Simulation summary

Crystal; Space group; System; Functional; Remark; Relative formation energy of Mg (most stable site = 0) under extreme Cu-rich conditions, at which a native defect forms at no energy cost [eV]; Relative formation energy of Mg (most stable site = 0) under extreme Al-rich conditions, at which a native defect forms at no energy cost [eV]; Formation energy relative to the most stable Mg site, at the midpoint of the chemical potential range [eV]
CuAl; C2/m; Mg on Cu's site, the 2a Cu site, cell with β = 125°; r2SCAN; not checked against measurements; 1.34; 0.44; 0.89